Calculated properties

CeTh2O6 [I4/mmm] (temperature: 300) was studied in DFT-PBEsol, where its proportion of heat-carrying phonon scattering caused by 4-phonon interactions at 300 K (Peierls-Boltzmann equation, DFT-PBEsol) equals 4 % and its MFP above which phonons contribute half of κ_L at 300 K from the Boltzmann transport equation with PBEsol equals 21.7 nm.
Within DFT-PBEsol, LaAlO₃ [Imma] (temperature: 300) is found to have a proportion of heat-carrying phonon scattering caused by 4-phonon interactions at 300 K (Peierls-Boltzmann equation, DFT-PBEsol) of 11 % and a MFP above which phonons contribute half of κ_L at 300 K from the Boltzmann transport equation with PBEsol of 3.9 nm.